When oxygen vacancy near the a-SiO$_2$/a-InGaZnO$_4$ interface (model 2) (site with 2 Ga, 1 In and 1 Zn neighbors in amorphous InGaZnO$_4$, 6.4 Å away from interface 2) is calculated with HSE (remark: one site in one model), the integrated spin density in charge state +2 is 0.00 μB and the minimum Zn-In distance across the vacancy (q = +2) is 3.32 Å. We ran ωB97M-V//ωB97X-D3(BJ) on the gas-phase dissociation Mo(CO)4(CNMe) → Mo(CO)4 + CNMe (CNMe: methyl isocyanide) (remark: not checked against measurements) and found that its dissociation energy at 0 K is 1.70 eV. When a Ga atom (bonded to 4 O; 3.28 Å from the defect) at an O vacancy holding one H (charge -1; as H on metal; the missing O was bonded to 3 In and 1 Ga; nearest metals Ga at 1.5 Å, Zn at 1.9 Å, Ga at 2.2 Å, Zn at 3.2 Å and Ga at 3.3 Å) in amorphous-phase InGaZnO$_4$ is calculated with r²SCAN (remark: such values missed their lab check; a learned potential made the glass; metals trap two of the electrons, and in HSE06 such forms are almost never as stable as charge +1), the C_Q(⁷¹Ga) is 11.6 MHz and the asymmetry parameter η of the electric field gradient tensor is 0.45. When the surface step Al(CH$_3$)$_2$* + ScCl$_3$* → Al(CH$_3$)$_2$Cl* + ScCl$_2$* on the Al/Sc-terminated (111) face of Al$_3$Sc is calculated with r2SCAN+rVV10//rev-vdW-DF2 (remark: this method puts whole depositions too far uphill), the reaction energy at infinite separation of the adsorbed species is 0.86 eV. When Ti$_3$B$_4$ (Immm, no. 71) is calculated with GGA-PBEsol (remark: not checked against measurements), the ρλ along the a axis at constant λ is 8.51 ×10⁻¹⁶ Ω m², the product of bulk resistivity and electron mean free path for current along b, with constant mean free path is 18.6 ×10⁻¹⁶ Ω m², the product of bulk resistivity and electron mean free path for current along c, with constant mean free path is 20.9 ×10⁻¹⁶ Ω m² and the direction-averaged ρ₀λ product (constant mean free path approximation) is 13.7 ×10⁻¹⁶ Ω m². We ran RPBE//rev-vdW-DF2 on the reaction IrCp(CO)2(g) + 29/4 O2(g) → Ir(s) + 7 CO2(g) + 5/2 H2O(g) (remark: this method missed its lab check, putting depositions too far uphill) and found that its ΔE$_{rxn}$ (electronic) is -30.80 eV, its Gibbs free energy change at 200 °C for gaseous reactants and products each at 1 bar is -31.03 eV, its Gibbs free energy change at 300 °C for gaseous reactants and products each at 1 bar is -31.13 eV and its Gibbs free energy change at 400 °C for gaseous reactants and products each at 1 bar is -31.23 eV. We ran LDA + Kubo-Greenwood on PBEsol geometries on randomly located lithium vacancy defects (V_Li) in LiAl$_3$ (Pm-3m, no. 221) (mean over directions with stationary atoms, defect-to-lattice-site ratio 5.8:100, or 23% of the lithium positions) (remark: not checked against measurements; the extrapolation to zero broadening is over 20% unsure) and found that its residual (zero-temperature) resistivity is 1.4 μΩ-cm and its residual electrical resistivity normalized by defect concentration is 0.24 μΩ cm per % of sites. When a Cl$_{Se}$ center in cristobalite-like germanium diselenide (I-42d, no. 122) is calculated with r2SCAN+rVV10, the no. of unpaired e⁻ (charge +1) is 0.0, the no. of unpaired e⁻ (charge 0) is 1, the no. of unpaired e⁻ (charge -1) is 0.0 and the local magnetic moment on the Cl atom in charge state 0, within its PAW sphere is 0.06 μB. We ran r2SCAN + T-matrix and Boltzmann transport on a S$_{C}$ center in 3C-silicon carbide (F-43m, no. 216) (+2 charge state, 1 × 10²⁰ defects per cm³, excluding phonon scattering by free carriers) (remark: this method missed its lab check on dopants that give free carriers; the defect's scattering is probably a little low) and found that its avg. phonon-defect relaxation rate 1/τ$_{def}$ (f = 2 THz) is 0.061 ns⁻¹, its avg. phonon-defect relaxation rate 1/τ$_{def}$ (f = 3 THz) is 0.36 ns⁻¹, its avg. phonon-defect relaxation rate 1/τ$_{def}$ (f = 4 THz) is 1.5 ns⁻¹, its avg. phonon-defect relaxation rate 1/τ$_{def}$ (f = 6 THz) is 21 ns⁻¹, its avg. phonon-defect relaxation rate 1/τ$_{def}$ (f = 8 THz) is 140 ns⁻¹ and its avg. phonon-defect relaxation rate 1/τ$_{def}$ (f = 12 THz) is 61 ns⁻¹. We ran r2SCAN + T-matrix and Boltzmann transport on a Be$_{Ge}$ center in zinc-blende GeSi (ordered host, 1×10²⁰ defects per cm³ in charge state -2, excluding free-carrier scattering) (remark: this method missed its lab check on dopants that give free carriers; the real, disordered material conducts heat much less well) and found that its reduction in lattice thermal conductivity at 300 K is 38 % and its defect contribution to the thermal resistivity at 300 K is 4.9 m K/kW. When an In atom (bonded to 6 O; 3.48 Å from the defect) at interstitial H (charge -1; as H on metal; nearest metals Zn at 1.7 Å, In at 2.0 Å, Ga at 2.7 Å, In at 3.2 Å and In at 3.3 Å) in a-In–Ga–Zn–O with cation ratio In:Ga:Zn = 2:1:1 is calculated with LAK on r2SCAN geometries (remark: such values missed their lab check, which had only other elements; a learned potential made the glass; usually not the lowest form at this charge), the indium-115 quadrupolar coupling C_Q is 99 MHz. When the gas-phase oxidative addition RhCl3 + SiH4 → RhH(SiH3)Cl3 is calculated with ωB97M-V//ωB97X-D3(BJ) (remark: this method missed its lab check on transition metals' reaction enthalpies; a ground state's spin is unsure; a species has a lower, rearranged form; the bond is only partly broken in the product), the enthalpy change of the reaction at 298 K is -74.8 kJ/mol, the Gibbs free energy change for the reaction at 100 °C and 1 bar is -21.8 kJ/mol, the Gibbs free energy change for the reaction at 200 °C and 1 bar is -7.8 kJ/mol, the Gibbs free energy change for the reaction at 300 °C and 1 bar is 6.0 kJ/mol and the Gibbs free energy change for the reaction at 400 °C and 1 bar is 19.5 kJ/mol.